crystal, space group, system, theory, remark, result, measured
O3SiZn, "Ibam, orthorhombic", -, r2SCAN+D3(BJ)-ATM, doubtful: it includes the strain energy of another functional's geometry, formation energy -2.4 eV per atom, O3SiZn (phase not stated): formation enthalpy = -1232 kJ/mol (298 K)
Heusler Ru2SnZr, -, under biaxial strain of -0.5% in the (001) plane, HSE06 hybrid DFT, without LO-TO splitting, ω_max(Γ) 229 cm-1, -
La4S2SeSn, "I-4m2, tetragonal", -, PET-OMat-S (machine-learned potential), -, volume 29 Å³/atom, -
Ag2SeTe2, "C2/m, monoclinic", -, SCAN+rVV10, -, volume 26 Å³/atom, -
ordered Zr0.5Ti0.5NiGe, "R3m, rhombohedral", -, r2SCAN meta-GGA, -, highest Γ-point phonon frequency of the simulation cell 291.6 cm-1, -
MgMoN2, P63/mmc, +2% uniaxial strain along [0001], DD-r2SCANH, -, calculated energy gap 1.5 eV, -
MoWGe2Si2, Cmmm, -, DFT (PBEsol), without LO-TO splitting, ω_max(Γ) 394 cm-1, -
AgSe2Tl, "R-3m, rhombohedral", -, MACE-MPA-0 (machine-learned potential), -, Hill shear modulus 19.54 GPa; polycrystalline Young's modulus (Hill) 52.41 GPa; elastic stiffness c11 78.68 GPa; elastic stiffness c12 40.05 GPa; elastic stiffness c13 45.03 GPa; elastic stiffness c33 78.10 GPa, -